formula & space group & system & theory & remark & result \\
\hline
orthorhombic ruthenium diboride & - & - & AM05 & doubtful: it includes the strain energy of another functional's geometry & E$_{form}$ -0.36 eV/atom \\
monoclinic TaWRh$_4$Ni$_2$ & Cm & (2+2) SL & HSE06 hybrid DFT & - & N(E) within ~0.4 eV of E$_F$ 0.446 states/eV per atom \\